DFT results

formula	symmetry	method	remark	result
PdRbF<sub>3</sub>	Pm-3m, No. 221	DFT (r2SCAN)	-	site magnetic moment (max.) 1.22 μB; saturation magnetic polarisation J<sub>s</sub> 0.00 T
Fe<sub>2</sub>Ba<sub>3</sub>O<sub>6</sub>	Imm2, No. 44	r2SCAN+U	-	site magnetic moment (max.) 3.83 μB; saturation magnetic polarisation J<sub>s</sub> 0.00 T; lowest energy among non-FM spin configurations, referenced to FM -8 meV per magnetic atom
MnFeO<sub>5</sub>As	C2/c, No. 15	r2SCAN+U	-	site magnetic moment (max.) 4.22 μB; saturation magnetic polarisation J<sub>s</sub> 0.00 T; lowest energy among non-FM spin configurations, referenced to FM -89.8 meV per magnetic atom
Mn<sub>4</sub>LiO<sub>8</sub>	I4<sub>1</sub>/a, No. 88	r2SCAN+U	the magnetic order is undecided	site magnetic moment (max.) 2.97 μB; saturation magnetic polarisation J<sub>s</sub> 1.26 T; magnitude of the spin polarization at the Fermi level 100 %
CrTlCl<sub>3</sub>	Pnma, No. 62	r2SCAN+U+rVV10	-	site magnetic moment (max.) 3.46 μB; saturation magnetic polarisation J<sub>s</sub> 0.38 T; lowest energy among non-FM spin configurations, referenced to FM 5 meV per magnetic atom
SnCo<sub>2</sub>Mg	I4/mmm, No. 139	DFT (r2SCAN)	-	site magnetic moment (max.) 1.20 μB; saturation magnetic polarisation J<sub>s</sub> 0.00 T; magnitude of the spin polarization at the Fermi level 0.0 %; lowest energy among non-FM spin configurations, referenced to FM -73.2 meV per magnetic atom
Ru<sub>2</sub>BaO<sub>6</sub>	Fm-3m, No. 225	DFT (r2SCAN)	-	site magnetic moment (max.) 1.19 μB; saturation magnetic polarisation J<sub>s</sub> 0.00 T; lowest energy among non-FM spin configurations, referenced to FM -195.1 meV per magnetic atom
Sr<sub>2</sub>MnP<sub>3</sub>O<sub>11</sub>	P2<sub>1</sub>/c, No. 14	r2SCAN+U	the magnetic order is undecided	site magnetic moment (max.) 3.38 μB; saturation magnetic polarisation J<sub>s</sub> 0.22 T